{"compound": "lithium technetium oxide Li4TcO4", "space_group": "No. 2", "method": "r2SCAN shifted to the HSE06 gap", "refractive index n at 32° from [100] (λ = 589 nm)": 1.92, "refractive index at 589 nm at 23° to the c axis": 2.11, "refractive index nb at 589 nm": 2.38}
{"compound": "K3Tl2Br5", "space_group": "C2/m", "method": "r2SCAN+rVV10 shifted to the HSE06 gap", "refractive index nb at 589 nm": 1.88, "refractive index n at 10° from [100] (λ = 589 nm)": 1.89, "refractive index at 589 nm at 47° to the c axis": 1.90}
{"compound": "lanthanum palladium oxide La4PdO7", "space_group": "No. 12", "method": "r2SCAN shifted to the HSE06 gap", "refractive index at 589 nm at 62° to the c axis": 2.09, "refractive index nb at 589 nm": 2.27, "refractive index n at 19° from [100] (λ = 589 nm)": 2.32}
{"compound": "Cs2Cu3VF12", "space_group": "C2/m", "method": "r2SCAN+U shifted to the HSE06 gap", "refractive index at 589 nm at 11° to the c axis": 1.58, "refractive index nb at 589 nm": 1.62, "refractive index n at 21° from [100] (λ = 589 nm)": 1.63}
{"compound": "TlTaSBr4", "space_group": "No. 5", "method": "r2SCAN+rVV10 shifted to the HSE06 gap", "n(589 nm) for E ⊥ bc": 2.37, "refractive index at 589 nm for light polarized along c": 2.48, "refractive index nb at 589 nm": 2.61}
{"compound": "C6H8AgN3O2", "space_group": "No. 4", "method": "r2SCAN+rVV10 shifted to the HSE06 gap", "refractive index nb at 589 nm": 1.65, "refractive index at 589 nm at 13° to the c axis": 1.84, "refractive index n at 27° from [100] (λ = 589 nm)": 1.85}
{"compound": "Ac3Nb2N5S2", "space_group": "No. 139", "method": "r2SCAN shifted to the HSE06 gap", "n⊥c (λ = 589 nm)": 3.30, "refractive index at 589 nm for light polarized along c": 3.17}
{"compound": "strontium aluminum arsenide SrAl2As2", "space_group": "No. 194", "method": "r2SCAN shifted to the HSE06 gap", "n⊥c (λ = 589 nm)": 3.59, "refractive index at 589 nm for light polarized along c": 3.89}
{"compound": "lutetium(III) fluoride (LuF3)", "space_group": "No. 164", "method": "r2SCAN shifted to the HSE06 gap", "n⊥c (λ = 589 nm)": 1.51, "refractive index at 589 nm for light polarized along c": 1.52, "experiment": "LuF3 (Pnma): refractive index = 1.525 (at 589 nm), refractive index = 1.525 (at 589 nm, only one index listed)"}
{"compound": "ordered Cs1.5K0.5CrO4", "space_group": "No. 164", "method": "r2SCAN shifted to the HSE06 gap", "n⊥c (λ = 589 nm)": 1.86, "refractive index at 589 nm for light polarized along c": 1.89}
{"compound": "lithium mercury aluminum sulfide LiHg2AlS4", "space_group": "No. 82", "method": "r2SCAN shifted to the HSE06 gap", "n⊥c (λ = 589 nm)": 2.59, "refractive index at 589 nm for light polarized along c": 2.52}
{"compound": "RhPoBr", "space_group": "No. 12", "method": "r2SCAN+rVV10 shifted to the HSE06 gap", "principal refractive index at 589 nm (axis close to the bc-plane normal)": 4.20, "refractive index at 589 nm at 4° to the c axis": 4.50, "refractive index nb at 589 nm": 4.92}
{"compound": "strontium palladium vanadium oxide SrPdV2O8", "space_group": "No. 164", "method": "r2SCAN shifted to the HSE06 gap", "n⊥c (λ = 589 nm)": 2.34, "refractive index at 589 nm for light polarized along c": 2.25}
{"compound": "Cu6MnTaS8", "space_group": "P-4m2", "method": "r2SCAN shifted to the HSE06 gap", "n⊥c (λ = 589 nm)": 2.51, "refractive index at 589 nm for light polarized along c": 2.57}
{"compound": "C14H17N5OS2Zn", "space_group": "P-1", "method": "r2SCAN+rVV10 shifted to the HSE06 gap", "n (λ = 589 nm, E at 31° to b)": 1.76, "refractive index n at 42° from [100] (λ = 589 nm)": 1.84, "refractive index at 589 nm at 26° to the c axis": 1.91}
{"compound": "thallium praseodymium sulfide Tl3PrS3", "space_group": "No. 11", "method": "r2SCAN+rVV10 shifted to the HSE06 gap", "refractive index at 589 nm at 39° to the c axis": 3.04, "refractive index nb at 589 nm": 3.07, "refractive index n at 47° from [100] (λ = 589 nm)": 3.21}